First-principles data

formula  case  functional  remark  O 1s core ionization energy (relative to the vacuum level of the surface with no adsorbate, calibrated using one experimental peak) [eV]  E$_{B}$(O 1s) − E$_{B}$(substrate O 1s) [eV]  O 1s CLS in the initial-state approximation, relative to the substrate peak [eV]  core-hole screening contribution to the O 1s BE shift relative to the substrate signal [eV]
hydroxylated monoclinic HfO$_{2}$(001) surface (7.6 bridging OH/nm²)  surface O atom (bonded to 2 Hf; accepting an H bond from N; 0.8 Å below the adsorbate-free surface's top heavy atom) beside reacted HfCp(NMe2)3 (turned into C11H24HfN3 (with H from the slab, on Hf and O)), 0.95 nm⁻² coverage  r2SCAN ΔSCF on r2SCAN+rVV10 geometries  its lab check passed, but had no case like this; other products may be lower  534.45  -0.85  -0.81  -0.04
a-SiO$_{2}$ functionalized with OH at 4.1 groups/nm²  surface O atom (bonded to Si, and to N of the adsorbate; 1.1 Å below the adsorbate-free surface's top heavy atom) beside adsorbed atomic N, 0.69 nm⁻² coverage  r2SCAN ΔSCF on r2SCAN+rVV10 geometries  its lab check passed, but had no case like this; one small patch, and a learned potential made the glass; the surface is metastable, as it has a lower form; a bond of the surface opens  539.26  1.05  1.42  -0.37